formula  symmetry  case  theory  result
Au2Al2Te3Se  C2  -  HSE06  HSE06 hole complexity factor 1.0; smallest principal hole effective mass (HSE06) 0.19 mₑ; maximum effective mass of holes over all directions with the HSE06 hybrid functional 0.77 mₑ; minimum vertical separation between the two highest valence bands near the VBM (HSE06) 0.13 eV; assured hole Fermi surface complexity factor (HSE06) 1.0; assured valence-band density of states effective mass at the HSE06 level 0.36 mₑ
Ge1 Pd5 Sb1  P6$_{3}$  -  r2SCAN+rVV10  calculated bandgap 0.00 eV
P2 Sn2 Sr1  R-3m  -  HSE06  calculated bandgap 0.12 eV
Ag1 La2 N1(010) surface  Cmcm  -  r2SCAN  surface energy γ 0.85 J m⁻²
Ba8Ge7O20(CO4)  P1  -  HSE06  bandgap calculated with spin–orbit coupling (SOC) 5.00 eV; crystal density 4.96 g/cm³; energy above the lowest-energy combination of other phases 66 meV per atom
As4 Cd1 Ga4 S1  R3m  -  r2SCAN+rVV10, without spin-orbit coupling, at 300 K  electron effective mass for density of states calculations 0.07 mₑ; density of states effective mass of holes m$_{dh}$ 1.18 mₑ
Ba1 S4 Y2(101) surface  Pnma  -  r2SCAN+rVV10  surface energy γ 0.90 J m⁻²
Mg3AuGa3  C2/m  (110) surface  r2SCAN  vacuum work function 3.57 eV